First-principles data

hydroxylated α-cristobalite SiO₂(101) (4.9 OH/nm², single silanols), etch step (*O)3ZrF + HCl(g) → (*O)2ZrClF···*OH (HCl adding across the Zr-O back bond; Zr in place of the reacting Si atom), cell area 1.63 nm²
functional: r2SCAN+rVV10
remark: so low a frequency is only rough
lower limit of the transition-state imaginary vibrational frequency: 194 cm⁻¹